Calculated properties

r2SCAN meta-GGA predicts that Ne at an interstitial site in ZrNbC₂ (R3̄m, #166) has a binding energy of a single interstitial Ne atom of -8.42 eV, an effective volume of one added neon atom of 13.7 Å³ and a ΔM_tot of the cell on adding one Ne atom of 0.00 μB.
r²SCAN+rVV10 gives Ne at an interstitial site in Sc₅SbTe₅ (C2/m, #12) a binding energy of a single interstitial Ne atom of -0.56 eV, an effective volume of one added neon atom of 10.6 Å³ and a ΔM_tot of the cell on adding one Ne atom of 0.00 μB.
r2SCAN meta-GGA predicts that Ne at an interstitial site in Ni₁₃Pt₂ (P1̄, #2) (remark: with the framework broken) has a binding energy of a single interstitial Ne atom of -2.75 eV.
r2SCAN meta-GGA predicts that interstitial Ne in Zr3Al3C5 (P63/mmc) has a binding energy of a single interstitial Ne atom of -4.68 eV, an effective volume of one added neon atom of 9.5 Å³ and a ΔM_tot of the cell on adding one Ne atom of 0.00 μB.
r2SCAN meta-GGA predicts that Ne at an interstitial site in YTaPt₆ (P4/mmm, #123) has a binding energy of a single interstitial Ne atom of -6.65 eV, an effective volume of one added neon atom of 19.6 Å³ and a ΔM_tot of the cell on adding one Ne atom of 0.00 μB.
r2SCAN meta-GGA predicts that Ne at an interstitial site in ordered Hf₀.₅Ti₀.₅C (R3̄m, #166) has a binding energy of a single interstitial Ne atom of -8.34 eV, an effective volume of one added neon atom of 15.5 Å³ and a ΔM_tot of the cell on adding one Ne atom of 0.00 μB.
r2SCAN meta-GGA gives Ne at an interstitial site in Sr₃Sn₅ (Cmcm, #63) a binding energy of a single interstitial Ne atom of -1.47 eV, an effective volume of one added neon atom of 22.9 Å³ and a ΔM_tot of the cell on adding one Ne atom of 0.00 μB.
r2SCAN meta-GGA predicts that interstitial Ne in Ta4GaC2 (Cmcm) has a binding energy of a single interstitial Ne atom of -6.69 eV, an effective volume of one added neon atom of 14.1 Å³ and a ΔM_tot of the cell on adding one Ne atom of 0.00 μB.
r2SCAN meta-GGA predicts that Ne at an interstitial site in LaMgGeSi (I4₁/amd, #141) has a binding energy of a single interstitial Ne atom of -2.13 eV, an effective volume of one added neon atom of 10.3 Å³ and a ΔM_tot of the cell on adding one Ne atom of 0.00 μB.
r2SCAN meta-GGA gives interstitial Ne in Zr5C3N2 (R-3m) a binding energy of a single interstitial Ne atom of -6.71 eV, an effective volume of one added neon atom of 13.8 Å³ and a ΔM_tot of the cell on adding one Ne atom of 0.00 μB.
r2SCAN meta-GGA gives Ne at an interstitial site in MgZr₂N₃ (Pnma, #62) a binding energy of a single interstitial Ne atom of -5.92 eV, an effective volume of one added neon atom of 12.9 Å³ and a ΔM_tot of the cell on adding one Ne atom of 0.00 μB.
r2SCAN meta-GGA predicts that Ne at an interstitial site in Y₅Zr₃N₈ (R3̄m, #166) has a binding energy of a single interstitial Ne atom of -5.24 eV, an effective volume of one added neon atom of 11.6 Å³ and a ΔM_tot of the cell on adding one Ne atom of 0.00 μB.
r2SCAN meta-GGA predicts that Ne at an interstitial site in Cu₁₃Ge₂ (P1̄, #2) (remark: with the framework broken) has a binding energy of a single interstitial Ne atom of -5.09 eV.
r2SCAN meta-GGA gives Ne at an interstitial site in wurtzite AlN (P6₃mc, #186) a binding energy of a single interstitial Ne atom of -5.08 eV, an effective volume of one added neon atom of 9.1 Å³ and a ΔM_tot of the cell on adding one Ne atom of 0.00 μB.